DFT results

compound & symmetry & system & functional & remark & result \\
\hline
intermetallic HfOs₂ & No. 194 & (101̄0) face, film 13.5 angstroms in thickness & r²SCAN & - & density of states within about 0.2 eV of the Fermi level 1.064 states/eV per atom \\
GeSi2N4 & Pm & neutral N vacancy (site 6 of 8), 28-atom cell & r²SCAN & doubtful & net spin moment of the cell 0.499 μB; largest spin moment on one atom 0.152 μB \\
intermetallic CaAg & No. 63 & (001) face, film 11.7 angstroms in thickness & PBE & - & density of states within about 0.2 eV of the Fermi level 0.695 states/eV per atom \\
magnesium cadmium sulfide (Mg₃CdS₄) & No. 160 & -1.5% biaxial strain in the (111) plane & HSE06 & - & calculated widest gap near the Fermi level 3.845 eV; calculated gap between filled and empty levels 3.845 eV \\